First-principles data

Ag₂LaCa in Fm3̄m
functional: r²SCAN
unscreened plasma energy of free electrons: 4.37 eV
lowest plasmon: 10.40 eV
plasmonic quality −ε1/ε2 at 633 nm: 0.02
sunlight absorbed by an opaque piece: 42 %
daylight through a 10 nm film: 43 %
mean interband ε2 from 800 to 2500 nm: 27

V₂CrGaO₆ in R3
functional: r2SCAN+U
calculated least direct gap: 1.11 eV